{"compound": "hydroxylated α-Al2O3(0001) (15.3 bridging OH/nm²)", "system": "F atom (in C5HF6O2, which has no bond to the surface; bonded to C; one of 6 alike) of reacted hexafluoroacetylacetone (enol) (split into C5HF6O2 (with no bond to the surface) and H (on O)), surface coverage 0.73 nm⁻²", "method": "r2SCAN on r2SCAN+rVV10 geometries", "remark": "other products may be lower", "Bader charge of F (ground state) [e]": -0.67, "Bader charge of F (with the core hole, counting its charge) [e]": 0.07, "adsorbate's gain of Bader electrons with the core hole (which overstates the charge transfer)": 0.05, "range of the initial-state F 1s shifts over the like atoms (highest less lowest) [eV]": 0.21}
{"compound": "4H-SiC(0001), with one H on each top Si atom, after replacing 12.2 H per nm² by F", "system": "removal of one surface atom as SiF4(g), A = 0.98 nm² per surface cell", "method": "RPBE//r2SCAN+rVV10", "remark": "not checked against measurements; a rebuilt layer, which a real surface needn't reach; an upper bound; on the hexagonally stacked one of this polytype's two terraces", "removal energy (at the easiest site found, with any ligands taken from the surface) [eV]": 7.59}
{"compound": "a-SiO2 (4.1 OH/nm²)", "system": "reaction O-H* + PH3 → O-PH2* + H2, 1.45 nm² supercell, gas pressure 10 Pa", "method": "transition-state theory on ωB97M-V//r2SCAN+rVV10", "remark": "r2SCAN+rVV10 missed its lab check on sticking probabilities; one patch of a glass that a learned potential made; the slab has a lower form", "Arrhenius activation energy of the reaction from the adsorbed state (250 °C) [eV]": 3.04, "log10 of the rate constant of the reaction from the adsorbed state in s⁻¹ (250 °C)": -18.3, "log10 of the reverse rate constant in s⁻¹ (250 °C)": -14.6, "log10 of the reaction probability per collision (250 °C)": -29.7}
{"compound": "amorphous In-Ga-Zn oxide (In:Ga:Zn = 5:1:6)", "system": "Zn atom (bonded to 4 O; 3.78 Å from the defect) at an O vacancy holding one H (charge +1; as H on metal; the missing O was bonded to 2 In and 2 Zn; nearest metals Zn at 2.0 Å, In at 2.3 Å, Zn at 2.4 Å, In at 2.5 Å and Zn at 2.9 Å)", "method": "LAK on r2SCAN geometries", "remark": "such values missed their lab check; a learned potential made the glass", "quadrupole coupling C_Q of ⁶⁷Zn [MHz]": -10.4}
{"compound": "V_N near the interface of coherently strained Al0.25Ga0.75N on GaN(0001)", "system": "GaN side of interface 2, the N-face (000-1) of GaN facing Al0.25Ga0.75N, 0.9 Å in, 1 Al and 3 Ga neighbours", "method": "hybrid DFT (HSE06)", "remark": "one site in one model; a metastable level; this method missed its lab check", "transition level above valence band of GaN (+3/+2) [eV]": 0.63, "transition level below conduction band of GaN (+3/+2) [eV]": 2.58, "transition level above valence band of Al0.25Ga0.75N (+3/+2) [eV]": 0.83, "transition level below conduction band of Al0.25Ga0.75N (+3/+2) [eV]": 2.88, "transition level above valence band of GaN (+2/+1) [eV]": 0.44, "transition level below conduction band of GaN (+2/+1) [eV]": 2.78}
{"compound": "diffusion of the Si self-interstitial along the coincidence interface of tetragonal MoSi2(110) with N-terminated TiN(111)", "system": "surface cell ratio 4:9, misorientation 0.1°, ε1 = 0.9% and ε2 = 0.6% in TiN", "method": "DFT (r2SCAN)", "remark": "this method missed its lab check; an idealized interface", "segregation energy from the same defect in bulk MoSi2 (negative if bound) [eV]": -5.92}
{"compound": "gaseous InMe2(NH2)", "method": "PBE0-D3(BJ)", "dipole moment [D]": 0.43, "HOMO energy [eV]": -6.58, "calculated HOMO-LUMO gap [eV]": 6.01, "zero-point energy [kJ/mol]": 249.8, "standard entropy at 298 K [J/(mol K)]": 380, "harmonic wavenumber of the strongest infrared band [cm-1]": 592}
{"compound": "step in which adsorbed NH2 and adsorbed O react to give adsorbed NH and adsorbed OH on Rh(211)", "method": "r2SCAN+rVV10//rev-vdW-DF2", "remark": "not checked against measurements; the slab's lower magnetic state isn't used", "reaction energy (each species adsorbed separately) [eV]": 0.01}
{"compound": "supported Cu5 cluster on the bare (10-10) facet of ZnO in the wurtzite (B4) structure", "system": "prior to any reaction with the substrate", "method": "DFT (PBEsol)", "remark": "the same calculation in r2SCAN+rVV10 missed its lab check", "energy of the heaped or upright form less the flat-lying form [eV]": 0.29}
{"compound": "zinc-blende ZnSe", "space_group": "F-43m", "system": "Cl on Se's site, in the growth that favours it most, with chemical potentials relative to the elements of -2.07 eV for Cl and -1.7 eV for Se", "method": "r2SCAN with HSE06 band edges", "remark": "not checked against measurements", "formation energy with Fermi level at valence band top (charge +1) [eV]": -0.96, "formation energy with Fermi level at valence band top (charge -1) [eV]": 4.30, "formation energy with Fermi level in mid gap [eV]": 0.25}
{"compound": "Si(100)-(2×1), with one NH2 and one H on each dimer, and every NH2 on the same side of the row", "system": "C atom (in C3H9Si; bonded to 3 H and Si; one of 3 alike) of the adsorbed product of the step N-H* + SiMe3(NMe2) → N-SiMe3* + HNMe2, coverage 0.85 per nm²", "method": "r2SCAN ΔSCF on r2SCAN+rVV10 geometries", "remark": "not checked against measurements; the product may have lower forms", "core-level C 1s binding-energy shift (relative to C bonded to 3 H and Si in gaseous SiMe3(NMe2)) [eV]": -0.94, "initial-state part of the C 1s shift (relative to C bonded to 3 H and Si in gaseous SiMe3(NMe2)) [eV]": 0.11, "final-state (screening) part of the C 1s shift (relative to C bonded to 3 H and Si in gaseous SiMe3(NMe2)) [eV]": -1.05}
{"compound": "MoOBr2 adsorbed on Si-terminated hexagonal MoSi2(10-11)", "method": "detailed balance with unit sticking on optB88-vdW//rev-vdW-DF2", "remark": "the same calculation in rev-vdW-DF2 missed its lab check on binding energies", "log10 of the desorption rate constant in s⁻¹ (200 °C)": -27.4, "log10 of the desorption rate constant in s⁻¹ (300 °C)": -19.3, "log10 of the desorption rate constant in s⁻¹ (400 °C)": -13.7}
{"compound": "α-Si3N4", "space_group": "No. 159", "system": "Fe interstitial (Fe_i)", "method": "DD-RSH-CAM", "remark": "a lower state may be missing; this method missed its lab check", "highest stable charge [e]": 2, "lowest stable charge [e]": -3}
{"compound": "added gallium atom in amorphous SiOₓ at x = 1.5", "system": "charge q = +1, average of all cells", "method": "r2SCAN+rVV10 on r2SCAN geometries", "remark": "not checked against measurements; the glass is a bond-switching model", "barrier to migrate 10 Å from its lowest site [eV]": 0.88}
{"compound": "unsupported 6-cation-layer (010) slab cleaved from ferroelectric o-ZrO2 (Pca21)", "system": "polar along c, each face carrying 2 NH3 per 27 Å² surface cell", "method": "PBEsol on r2SCAN+rVV10 geometries", "remark": "not checked against measurements; sensitive to the arrangement of H", "magnitude of the difference between its faces' vacuum levels [eV]": 0.00}
{"compound": "Hf0.5Zr0.5O2:Sc (Pca2₁, 6.25% cation-site substitution, 1.56% of O sites vacant for charge balance)", "system": "film orientation (111), +2% biaxial strain, Hf15Zr15Sc2O63 simulation cell, one quasi-random structure", "method": "r2SCAN+rVV10", "density [g/cm³]": 7.792, "effective polar phonon frequency [cm-1]": 282}
{"compound": "amorphous In-Ga-O with In:Ga = 1:2", "system": "Ga atom (bonded to 6 O at 1.89 to 2.28 Å), melt-quench model no. 2, without defects", "method": "DFT (r2SCAN)", "remark": "such values missed their lab check; a learned potential made the glass; the sign means little, as η is near 1", "quadrupole coupling C_Q of ⁷¹Ga [MHz]": 13.2, "field-gradient asymmetry η": 0.97}
{"compound": "NbCl5 adsorbed at the bare (110) facet of NiAl", "system": "undissociated, 1.08 molecules/nm²", "method": "r2SCAN+rVV10", "deformation energy of the surface [eV]": 0.32, "deformation energy of the adsorbate [eV]": 2.69, "interaction energy of the deformed adsorbate and surface [eV]": -5.26, "nonlocal dispersion term of the adsorption energy [eV]": -0.66, "zero-point energy change on adsorption [eV]": 0.00, "highest harmonic wavenumber of the adsorbate [cm-1]": 361}
{"compound": "the gas-phase reaction Si(NMe2)3(OMe) → SiH(NMe2)3 + HCHO", "method": "transition-state theory on PBE0-D3(BJ)", "remark": "not checked against measurements", "log10 of the high-pressure rate constant in s⁻¹ (200 °C)": -21.0, "log10 of the high-pressure rate constant in s⁻¹ (300 °C)": -15.1, "log10 of the high-pressure rate constant in s⁻¹ (400 °C)": -10.9}
{"compound": "free-standing HfO2 slab (parent phase: monoclinic P21/c, orientation: (011), cation layers: 6)", "system": "uncovered surfaces", "method": "r2SCAN+rVV10", "remark": "the same calculation in HSE06 missed its lab check; the k-mesh can miss a band edge", "ionisation energy (from the bulk band edge, mean of both faces) [eV]": 6.35}
{"compound": "bare CoSi2(111), ending in a Si-Co-Si trilayer", "system": "HfCl4 adsorbed, 1.10 nm² cell", "method": "r2SCAN+rVV10", "remark": "not checked against measurements", "molecular adsorption energy (negative if bound) [eV]": -1.15}
{"compound": "process CBr3(g) + e⁻ → CBr2(g) + Br⁺(g) + 2e⁻", "method": "r2SCAN-D4//ωB97X-D3(BJ)", "remark": "not checked against measurements", "thermochemical threshold energy at 0 K [eV]": 14.29}
{"compound": "Ni2Si", "space_group": "Pnma", "system": "stoichiometric crystal", "method": "RPBE + transition-state theory with r2SCAN vibrations", "remark": "the same calculation in r2SCAN missed its lab check on diffusion in compounds; a lower path may exist", "Arrhenius activation energy at 300 °C of the net-transport (not tracer) diffusivity of whole formula units (along c) [eV]": 2.49, "log10 of the net-transport (not tracer) diffusivity of whole formula units in cm²/s at 100 °C (along c)": -35.4, "log10 of the net-transport (not tracer) diffusivity of whole formula units in cm²/s at 300 °C (along c)": -23.7, "log10 of the net-transport (not tracer) diffusivity of whole formula units in cm²/s at 400 °C (along c)": -20.4}
{"compound": "step in which adsorbed MoCl5 and adsorbed B react to give adsorbed MoCl4 and adsorbed BCl on Mo(111)", "method": "rev-vdW-DF2", "remark": "this method puts whole depositions too far uphill", "reaction energy (each species adsorbed separately) [eV]": 0.13}